Computed values

When Sc5Au4Ga (#123) is calculated with r2SCAN, the reflectivity (450 nm) is 37 %, the reflectivity (550 nm) is 41 %, the reflectivity (633 nm) is 48 % and the reflectivity (650 nm) is 49 %.

When HfNbAs (#62) is calculated with r2SCAN, the reflectivity (450 nm) is 49 %, the reflectivity (550 nm) is 53 %, the reflectivity (633 nm) is 53 % and the reflectivity (650 nm) is 53 %.

When Ti5MoC6 (#12) is calculated with r2SCAN, the reflectivity (450 nm) is 48 %, the reflectivity (550 nm) is 46 %, the reflectivity (633 nm) is 43 % and the reflectivity (650 nm) is 43 %.

We ran r2SCAN on Sc2HfN3 (#164) and found that its reflectivity (450 nm) is 16 %, its reflectivity (550 nm) is 1 %, its reflectivity (633 nm) is 68 % and its reflectivity (650 nm) is 75 %.

We ran r2SCAN on ScTi2Al5 (#139) and found that its reflectivity (450 nm) is 54 %, its reflectivity (550 nm) is 56 %, its reflectivity (633 nm) is 57 % and its reflectivity (650 nm) is 58 %.

We ran r2SCAN on CaNiCu2 (#160) and found that its reflectivity (450 nm) is 52 %, its reflectivity (550 nm) is 54 %, its reflectivity (633 nm) is 56 % and its reflectivity (650 nm) is 57 %.

We ran r2SCAN+rVV10 on SnSb2Te3 (P-3m1) and found that its reflectivity (450 nm) is 68 %, its reflectivity (550 nm) is 63 %, its reflectivity (633 nm) is 62 % and its reflectivity (650 nm) is 62 %.

When TiPd4Pt (C2/m) is calculated with r2SCAN, the reflectivity (450 nm) is 67 %, the reflectivity (550 nm) is 64 %, the reflectivity (633 nm) is 66 % and the reflectivity (650 nm) is 66 %.

We ran r2SCAN+rVV10 on Y3AsTe2 (P-3m1) and found that its reflectivity (450 nm) is 24 %, its reflectivity (550 nm) is 19 %, its reflectivity (633 nm) is 13 % and its reflectivity (650 nm) is 11 %.

When TiV5Ga2 (#115) is calculated with r2SCAN, the reflectivity (450 nm) is 56 %, the reflectivity (550 nm) is 57 %, the reflectivity (633 nm) is 55 % and the reflectivity (650 nm) is 55 %.

When PtZn2 (#71) is calculated with r2SCAN, the reflectivity (450 nm) is 45 %, the reflectivity (550 nm) is 61 %, the reflectivity (633 nm) is 65 % and the reflectivity (650 nm) is 66 %.

We ran r2SCAN on ZrRhIrSn (F-43m) and found that its reflectivity (450 nm) is 47 %, its reflectivity (550 nm) is 42 %, its reflectivity (633 nm) is 43 % and its reflectivity (650 nm) is 42 %.

We ran r2SCAN on TiV4Ru5 (#123) and found that its reflectivity (450 nm) is 64 %, its reflectivity (550 nm) is 58 %, its reflectivity (633 nm) is 59 % and its reflectivity (650 nm) is 58 %.

When ScCo2RuB (P4/mmm) is calculated with r2SCAN, the reflectivity (450 nm) is 53 %, the reflectivity (550 nm) is 54 %, the reflectivity (633 nm) is 52 % and the reflectivity (650 nm) is 52 %.

When Zn3GaAl3 (#176) is calculated with r2SCAN, the reflectivity (450 nm) is 94 %, the reflectivity (550 nm) is 94 %, the reflectivity (633 nm) is 94 % and the reflectivity (650 nm) is 94 %.

When ThAu (#63) is calculated with r2SCAN, the reflectivity (450 nm) is 54 %, the reflectivity (550 nm) is 61 %, the reflectivity (633 nm) is 62 % and the reflectivity (650 nm) is 62 %.